Simulation summary

Q: What does rev-vdW-DF2 give for the band of the O-H stretch of OH bonded to Hf (one mode per cell) at the reacting site after the step Hf-O-H* + HfCl4 → Hf-O-HfCl3* + HCl (earlier: HfCl4 binds at O-H and loses Cl as HCl, then H2O replaces the grafted group's Cl with OH, releasing HCl (three times)) on Q³ α-cristobalite SiO2(101) surface (4.9 SiOH nm⁻²) (slab model with a cell area of 1.6 nm²) (remark: the product may have lower forms)?
A: The mean internuclear distance r of the bonds taking part in the stretch is 0.969 Å.

Q: What does GGA-PBEsol give for the band of the symmetric Si-C stretch of CH3 bonded to Si (mixed with the bend of NH bonded to two Si; one mode per cell) at the reacting site after the step N-H* + SiMe3(NMe2) → N-SiMe3* + HNMe2 on Si(100)-2×1 saturated with one NH2 and one H per dimer (NH2 groups aligned on one side of the row) (slab model with a cell area of 1.2 nm²) (remark: the product may have lower forms)?
A: The mean internuclear distance r of the bonds taking part in the stretch is 1.876 Å.

Task: estimate the GGA-PBEsol result for the band of the symmetric C-H stretch of CH2 bonded to C and N (one mode per cell) at the reacting site after the step Hf(NEtMe)4 → Hf(NEtMe)3* + NEtMe* on Si3N4(0001) (β phase, clean surface) (slab model with a cell area of 1.5 nm²) (remark: the product may have lower forms).
Answer: mean internuclear distance r of the bonds taking part in the stretch 1.120 Å

Task: estimate the GGA-PBEsol result for the band of the C-H stretch of CH3 bonded to O (one mode per cell) at the reacting site after the step O-H* + Hf(OMe)4 → O-Hf(OMe)3* + MeOH on α-Al2O3(0001) (hydroxylated, bridging OH: 15.3 nm⁻²) (slab model with a cell area of 1.4 nm²) (remark: the product may have lower forms).
Answer: mean internuclear distance r of the bonds taking part in the stretch 1.111 Å

Q: What does rev-vdW-DF2 give for the band of the antisymmetric C-H stretch of CH3 bonded to Si (6 modes per cell) at the reacting site after the step O-H* + SiMe3(NMe2) → O-SiMe3* + HNMe2 on Ge(100)-2×1 saturated with one OH and one H per dimer (OH groups aligned on one side of the row) (slab model with a cell area of 1.3 nm²) (remark: the product may have lower forms)?
A: The mean internuclear distance r of the bonds taking part in the stretch is 1.103 Å.

Task: estimate the r²SCAN+rVV10 result for the band of the antisymmetric C-O stretch of O bonded to C and Hf (one mode per cell) at the reacting site after the step OH* + CF3COOH → O2CCF3* + H2O on hydroxylated (-111)-oriented monoclinic HfO2 surface with 2.3 × 10¹⁴ terminal and 2.3 × 10¹⁴ bridging OH per cm² (slab model with a cell area of 1.3 nm²) (remark: the product may have lower forms).
Answer: mean internuclear distance r of the bonds taking part in the stretch 1.248 Å and Cartesian force constant of the bonded pair projected onto the bond axis 49.3 eV/Å²

Task: estimate the rev-vdW-DF2 result for the band of the N-H stretch of weakly hydrogen-bonded NH bonded to three Al (one mode per cell) at the reacting site before the step N-H* + Hf(NEtMe)4 → N-Hf(NEtMe)3* + HNEtMe on AlN(10-10), with one NH2 on each top Al and one H on each top N (0.9 nm² cell).
Answer: mean internuclear distance r of the bonds taking part in the stretch 1.040 Å

Q: What does r²SCAN+rVV10 give for the band of the Si-Si stretch of SiH3 bonded to Si (mixed with the motion of the slab's own bonds; one mode per cell) at the reacting site after the step SiH4(g) → SiH3* + H* (at the two atoms of one dimer (bare Si and bare Si)) on clean Si0.75Ge0.25(001)-2×1 (slab model with a cell area of 2.4 nm²) (remark: the product may have lower forms)?
A: The mean internuclear distance r of the bonds taking part in the stretch is 2.334 Å, the Cartesian force constant of the bonded pair projected onto the bond axis is 9.1 eV/Å² and the assigned motion's contribution to the vibrational band is 69 %.